Computed values

Ca2Bi2Se5 (P-3m1), magnesium incorporated on the calcium sublattice, 1 in every 8 substituted | r2SCAN+D3(BJ) | energy of substitution: 1.90 eV
Sc4Co2Cu (R-3m) | r²SCAN | ΔE_f: -0.17 eV atom⁻¹
La4CuZn (P4/mmm) | GGA-PBEsol | bulk modulus K: 28 GPa
RuPt6Pd (P4/mmm) | r2SCAN-L | density of states within about 0.4 eV of the Fermi energy: 1.433 states/eV per atom
TiAl2 (Pmmn) | HSEsol | calculated band gap E_g: 0.00 eV
WMoSSe3 (P21/m) | r2SCAN+D3(BJ) | V/N: 19.9 Å^3/atom
CrPdAu2 (P4/mmm) | r²SCAN | V/N: 16.2 Å^3/atom
K2AgAuTe2 (P-6m2) | GGA-PBEsol | ΔE_f: -0.62 eV atom⁻¹
SnGe7Se8 (Pm), neutral vacant selenium site (site 8 of 8), 32-site supercell, all Δμ = 0 relative to the elemental phases | rev-vdW-DF2 (remark: doubtful: it includes the strain energy of another functional's geometry) | defect formation enthalpy ΔH_f: 2.41 eV
wolframite-type NiMoO4 (P2/c), Sn substituting for Ni, 1 in 4 | GGA-PBEsol (remark: not the ground state) | total spin magnetic moment of the cell: 4 μ_B | max. atomic spin moment m_s: 1.278 μ_B
HfNi2Si2 (I4/mmm), copper incorporated on the silicon sublattice, 1 in every 10 substituted | r²SCAN | energy of substitution: 1.85 eV
Zn2WO4 (C2/c) | GGA-PBEsol | directionally averaged hole effective mass (harmonic mean): 0.446 m₀ | Voigt–Reuss–Hill shear modulus: 43.09 GPa | E_Hill: 111.4 GPa | Poisson's ratio from the Hill-averaged bulk and shear moduli: 0.293 | longitudinal sound speed in the polycrystalline material: 4.662 km/s